crystal, system, method, remark, result
"calcium-doped ZrO2 in the polar Pca2_1 phase, Ca on 6.25% of cation sites with compensating V_O on 3.12% of O sites", "(001) thin film, +2% epitaxial strain, one Zr30Ca2O62 SQS supercell, lowest unconstrained path found for ferroelectric switching of 32 f.u.", HSE06 on r2SCAN+rVV10 geometries, not checked against measurements; the polar phase is strongly distorted; its saddle is one of uniform reversal, barrier height for polarization switching 16.2 meV per formula unit
"wurtzite-phase AlN in which 12.5% of the cations are replaced by magnesium and 12.5% by hafnium, with the substituents filling neighboring basal cation layers one by one", "stress-free Al36Mg6Hf6N48 supercell, lowest-barrier unconstrained polarization reversal pathway found in 48 f.u.", PBEsol, not checked against measurements, barrier height for polarization switching 78.8 meV per formula unit
"wurtzite AlN with Mg and Zr substituting for 12.5% and 12.5% of all cations, respectively, and confined to every second (0001) plane", "stress-free Al36Mg6Zr6N48 supercell, lowest-barrier unconstrained polarization reversal pathway found in 48 f.u.", HSE06 on r2SCAN+rVV10 geometries, not checked against measurements, barrier height for polarization switching 71.4 meV per formula unit
"Sc- and Cl-doped o-Hf0.5Zr0.5O2 (Pca2₁), Sc on 6.25% of cation sites and Cl on 3.12% of anion sites", "zero stress, single Hf15Zr15Sc2O62Cl2 SQS, homogeneous polarization switching via Pbcm, O ions crossing the cation planes", LDA, not checked against measurements, "barrier height for polarization switching 124.0 meV per formula unit; energy difference between the reversed and initial states at fixed dopant positions 2.3 meV per formula unit; c-axis spontaneous polarization, half the polarization change on switching 62.3 μC/cm2"
cation-codoped polar orthorhombic Hf0.5Zr0.5O2 containing Y (6.25% of cation sites) and Ta (6.25% of cation sites), "uniform cation-plane-crossing switching path through Pbcm (oxygen crosses), (001) film, ε_biax = 0%, one quasirandom Hf14Zr14Y2Ta2O64 cell", HSE06 on r2SCAN+rVV10 geometries, not checked against measurements, barrier height for polarization switching 178.5 meV per formula unit
"gallium-doped Hf0.75Zr0.25O2 in the polar Pca2_1 phase, Ga on 6.25% of cation sites with compensating V_O on 1.56% of O sites", "stress-free, single Hf23Zr7Ga2O63 special quasirandom structure, collective polarization reversal through the nonpolar tetragonal intermediate", PBEsol, not checked against measurements; the tetragonal structure is distorted, "barrier height for polarization switching 48.5 meV per formula unit; energy difference between the reversed and initial states at fixed dopant positions 32.1 meV per formula unit; c-axis spontaneous polarization, half the polarization change on switching 46.3 μC/cm2"
wurtzite AlN with 12.5% Be and 12.5% Sn on the cation sublattice, "cell relaxed to zero stress, single Al36Be6Sn6N48 SQS, lowest-energy polarization inversion path found with no imposed uniformity, 48 f.u.", r2SCAN, not checked against measurements, barrier height for polarization switching 68.7 meV per formula unit
Pca21 Hf0.5Zr0.5O2 with S replacing 1.56% of the anions, "stress-free, single Hf16Zr16O63S special quasirandom structure, collective polarization reversal through the nonpolar tetragonal intermediate", r2SCAN, not checked against measurements, "barrier height for polarization switching 68.4 meV per formula unit; energy difference between the reversed and initial states at fixed dopant positions 1.8 meV per formula unit; c-axis spontaneous polarization, half the polarization change on switching 53.9 μC/cm2"
polar orthorhombic (Pca21) ZrO2 with Mg on 6.25% of the cation sites and compensating vacancies on 3.12% of the O sites, "(001) film at +2% biaxial strain, one quasi-random Zr30Mg2O62 cell, uniform polarization reversal with oxygen crossing the cation planes, through Pbcm", r2SCAN, not checked against measurements; includes an atom's hop to another site, "barrier height for polarization switching 172.0 meV per formula unit; energy difference between the reversed and initial states at fixed dopant positions 21.5 meV per formula unit; c-axis spontaneous polarization, half the polarization change on switching 75.9 μC/cm2"
cadmium-doped wurtzite ZnO (25% of cation sites), "biaxially strained (-2%) (0001) film, single Zn36Cd12O48 SQS, coherent polarization reversal through the layered hexagonal phase", LDA, not checked against measurements, "barrier height for polarization switching 297.7 meV per formula unit; energy difference between the reversed and initial states at fixed dopant positions 0.8 meV per formula unit; c-axis spontaneous polarization, half the polarization change on switching 91.5 μC/cm2"
wurtzite AlN with 16.7% Mg and 16.7% Hf on the cation sublattice, "(0001) thin film, 0% epitaxial strain, one Al32Mg8Hf8N48 SQS supercell, lowest unconstrained path found for ferroelectric switching of 48 f.u.", LDA, not checked against measurements, barrier height for polarization switching 64.8 meV per formula unit
polar orthorhombic (Pca21) ZrO2 with Y on 6.25% of the cation sites and Mo on 3.12% of the cation sites, "stress-free, one quasi-random Zr29Y2MoO64 cell, lowest unconstrained path found for polarization reversal in 32 formula units", PBEsol, not checked against measurements, barrier height for polarization switching 21.6 meV per formula unit
beryllium-doped wurtzite ZnO (8.33% of cation sites), "biaxially strained (-1%) (0001) film, single Zn44Be4O48 SQS, coherent polarization reversal through the layered hexagonal phase", HSE06 on r2SCAN+rVV10 geometries, not checked against measurements, barrier height for polarization switching 303.7 meV per formula unit
wurtzite AlN with 8.33% Ca and 8.33% Hf on the cation sublattice, "biaxially strained (+2%) (0001) film, single Al40Ca4Hf4N48 SQS, coherent polarization reversal through the layered hexagonal phase", HSE06 on r2SCAN+rVV10 geometries, not checked against measurements, barrier height for polarization switching 237.0 meV per formula unit
wurtzite GaN with 16.7% Ca and 16.7% Si on the cation sublattice, "(0001) thin film, 0% epitaxial strain, one Ga32Ca8Si8N48 SQS supercell, lowest unconstrained path found for ferroelectric switching of 48 f.u.", HSE06 on r2SCAN+rVV10 geometries, not checked against measurements, barrier height for polarization switching 84.8 meV per formula unit
"gallium-doped ZrO2 in the polar Pca2_1 phase, Ga on 6.25% of cation sites with compensating V_O on 1.56% of O sites", "(001) thin film, -1% epitaxial strain, one Zr30Ga2O63 SQS supercell, lowest unconstrained path found for ferroelectric switching of 32 f.u.", r2SCAN+rVV10, not checked against measurements, barrier height for polarization switching 26.1 meV per formula unit
wurtzite Al0.67Sc0.33N with Zn on 8.33% of the cation sites and O on 8.33% of the anion sites, "stress-free, one quasi-random Al28Sc16Zn4N44O4 cell, lowest unconstrained path found for polarization reversal in 48 formula units", LDA, not checked against measurements, barrier height for polarization switching 50.4 meV per formula unit
polar orthorhombic (Pca21) HfO2 with Y on 6.25% of the cation sites and compensating vacancies on 1.56% of the O sites, "(001) film at 0% biaxial strain, one quasi-random Hf30Y2O63 cell, lowest unconstrained path found for polarization reversal in 32 formula units", PBEsol, not checked against measurements; the path passes a structure below both polar states, barrier height for polarization switching 31.3 meV per formula unit
"Ce-substituted Pca2₁ Hf0.5Zr0.5O2, 12.5% of cation sites", "(111) film, -2% biaxial strain, Hf14Zr14Ce4O64 SQS cell, homogeneous polarization switching via the tetragonal phase", LDA, not checked against measurements, "barrier height for polarization switching 33.7 meV per formula unit; energy difference between the reversed and initial states at fixed dopant positions 13.4 meV per formula unit; c-axis spontaneous polarization, half the polarization change on switching 53.0 μC/cm2"
wurtzite ZnO with 8.33% Na and 8.33% In on the cation sublattice, "cell relaxed to zero stress, single Zn40Na4In4O48 SQS, lowest-energy polarization inversion path found with no imposed uniformity, 48 f.u.", LDA, not checked against measurements, barrier height for polarization switching 56.2 meV per formula unit
"scandium-doped HfO2 in the polar Pca2_1 phase, Sc on 12.5% of cation sites with compensating V_O on 3.12% of O sites", "(111) film, 0% biaxial strain, Hf28Sc4O62 SQS cell, homogeneous polarization switching via the tetragonal phase", HSE06 on r2SCAN+rVV10 geometries, not checked against measurements; the tetragonal structure is distorted, barrier height for polarization switching 47.6 meV per formula unit
cation-codoped polar orthorhombic Hf0.5Zr0.5O2 containing Ba (6.25% of cation sites) and W (6.25% of cation sites), "mechanically free, single SQS configuration Hf14Zr14Ba2W2O64, uniform polarization flip, spacer layers turn polar and polar layers turn into spacers", r2SCAN, not checked against measurements; the band's highest image may be no saddle, barrier height for polarization switching 16.3 meV per formula unit
wurtzite Al0.75Sc0.25N with substitutional Si (4.17% of cations) and substitutional C (4.17% of anions), "cell relaxed to zero stress, single Al34Sc12Si2C2N46 SQS, lowest-energy polarization inversion path found with no imposed uniformity, 48 f.u.", LDA, not checked against measurements, barrier height for polarization switching 85.0 meV per formula unit
"magnesium-doped HfO2 in the polar Pca2_1 phase, Mg on 6.25% of cation sites with compensating V_O on 3.12% of O sites", "(111) film, 0% biaxial strain, Hf30Mg2O62 SQS cell, homogeneous polarization switching via the tetragonal phase", r2SCAN, not checked against measurements; the tetragonal structure is distorted, "barrier height for polarization switching 47.0 meV per formula unit; energy difference between the reversed and initial states at fixed dopant positions 2.7 meV per formula unit; c-axis spontaneous polarization, half the polarization change on switching 45.2 μC/cm2"
"barium-doped Hf0.5Zr0.5O2 in the polar Pca2_1 phase, Ba on 3.12% of cation sites with compensating V_O on 1.56% of O sites", "(001) thin film, +1% epitaxial strain, one Zr16Hf15BaO63 SQS supercell, lowest unconstrained path found for ferroelectric switching of 32 f.u.", PBEsol, not checked against measurements; the path passes a structure below both polar states, barrier height for polarization switching 27.2 meV per formula unit
"Y- and H-doped o-HfO2 (Pca2₁), Y on 6.25% of cation sites and H on 3.12% of anion sites", "stress-free, single Hf30Y2O62H2 special quasirandom structure, collective polarization reversal through the nonpolar tetragonal intermediate", r2SCAN, not checked against measurements, "barrier height for polarization switching 78.6 meV per formula unit; energy difference between the reversed and initial states at fixed dopant positions 18.8 meV per formula unit; c-axis spontaneous polarization, half the polarization change on switching 48.2 μC/cm2"
wurtzite GaN with 12.5% Li and 25% Zr on the cation sublattice, "cell relaxed to zero stress, single Ga30Zr12Li6N48 SQS, lowest-energy polarization inversion path found with no imposed uniformity, 48 f.u.", r2SCAN+rVV10, not checked against measurements, barrier height for polarization switching 64.8 meV per formula unit
wurtzite AlN with 16.7% Zn and 16.7% Zr on the cation sublattice, "(0001) thin film, -1% epitaxial strain, one Al32Zn8Zr8N48 SQS supercell, lowest unconstrained path found for ferroelectric switching of 48 f.u.", HSE06 on r2SCAN+rVV10 geometries, not checked against measurements, barrier height for polarization switching 70.8 meV per formula unit
polar orthorhombic (Pca21) HfO2 with Sc on 6.25% of the cation sites and compensating vacancies on 1.56% of the O sites, "(111) film at -3% biaxial strain, one quasi-random Hf30Sc2O63 cell, uniform polarization reversal with the polar and spacer layers swapping roles", r2SCAN, not checked against measurements, "barrier height for polarization switching 49.7 meV per formula unit; energy difference between the reversed and initial states at fixed dopant positions 18.0 meV per formula unit; c-axis spontaneous polarization, half the polarization change on switching 54.7 μC/cm2"
yttrium-doped wurtzite AlN (33.3% of cation sites), "biaxially strained (0%) (0001) film, single Al32Y16N48 SQS, coherent polarization reversal through the layered hexagonal phase", HSE06 on r2SCAN+rVV10 geometries, not checked against measurements, barrier height for polarization switching 324.4 meV per formula unit
wurtzite GaN with 16.7% Zn and 16.7% Ti on the cation sublattice, "biaxially strained (+2%) (0001) film, single Ga32Zn8Ti8N48 SQS, coherent polarization reversal through the layered hexagonal phase", HSE06 on r2SCAN+rVV10 geometries, not checked against measurements, barrier height for polarization switching 325.5 meV per formula unit
cation-codoped polar orthorhombic ZrO2 containing La (6.25% of cation sites) and Mo (3.12% of cation sites), "cell relaxed to zero stress, single Zr29La2MoO64 SQS, lowest-energy polarization inversion path found with no imposed uniformity, 32 f.u.", r2SCAN+rVV10, not checked against measurements, barrier height for polarization switching 12.3 meV per formula unit